With derived from HSE06, and from the study of a defect (r2SCAN+rVV10, against HSE06's band edges, with one trapped carrier's self-interaction removed), we obtain for Zn-site Li (LiZn) in Cd2Zn2PSe2I (Pc) an impurity acceptor level depth, measured from the closest band edge of 0.78 eV.
Calculations on B on C's site in Sc2(CO3)3 (R-3c) with derived from HSE06, and from the study of a defect (r2SCAN, against HSE06's band edges, with one trapped carrier's self-interaction removed) yield an impurity acceptor level depth, measured from the closest band edge of 1.81 eV.
Calculations on Zn-site Li (LiZn) in Zn6As3Br2Cl (I212121) with derived from HSE06, and from the study of a defect (r2SCAN+rVV10, against HSE06's band edges, with one trapped carrier's self-interaction removed) yield an impurity acceptor level depth, measured from the closest band edge of 0.99 eV.
Calculations on Li on Zn's site in PbZn2O4 (P4122) with derived from HSE06, and from the study of a defect (r2SCAN+rVV10, against HSE06's band edges, with one trapped carrier's self-interaction removed) yield an impurity acceptor level depth, measured from the closest band edge of 0.71 eV.
Calculations on Zn-site Li (LiZn) in BaZn2O3 (Cmc21) with derived from HSE06, and from the study of a defect (r2SCAN+rVV10, against HSE06's band edges, with one trapped carrier's self-interaction removed) yield an impurity acceptor level depth, measured from the closest band edge of 0.52 eV.
With derived from HSE06, and from the study of a defect (r2SCAN+rVV10, against HSE06's band edges, with one trapped carrier's self-interaction removed), we obtain for Li on Zn's site in Zn2SnO4 (P4122) an impurity acceptor level depth, measured from the closest band edge of 0.88 eV.
With derived from HSE06, and from the study of a defect (r2SCAN, against HSE06's band edges), we obtain for Ca-site Na (NaCa) in Ba4Ca8H21F3 (P-62m) an impurity acceptor level depth, measured from the closest band edge of 1.75 eV.
With derived from HSE06, and from the study of a defect (r2SCAN+rVV10, against HSE06's band edges, with one trapped carrier's self-interaction removed), we obtain for Zn-site Li (LiZn) in Zn2AsBr (Pna21) an impurity acceptor level depth, measured from the closest band edge of 0.95 eV.
Calculations on Al-site Be (BeAl) in Cs3RbTlAl3S8 (C2) with derived from HSE06, and from the study of a defect (r2SCAN, against HSE06's band edges, with one trapped carrier's self-interaction removed) yield an impurity acceptor level depth, measured from the closest band edge of 1.43 eV.
Calculations on Al-site Be (BeAl) in ZnAlPS (Pca21) with derived from HSE06, and from the study of a defect (r2SCAN, against HSE06's band edges) yield an impurity acceptor level depth, measured from the closest band edge of 0.34 eV.
With derived from HSE06, and from the study of a defect (r2SCAN, against HSE06's band edges), we obtain for B-site Be (BeB) in SrB5C2N2H3 (Pc) an impurity acceptor level depth, measured from the closest band edge of 1.11 eV.